LiMgYAg (F-43m, No. 216) (superlattice with 1/1 periodicity) was studied in PBEsol, where its calculated energy band gap equals 0.00 eV.